Computed values

* ordered Ga0.25In0.5Al0.25N in I4/mmm: hybrid DFT (HSE06) (remark: doubtful) calculated E_gap 0.62 eV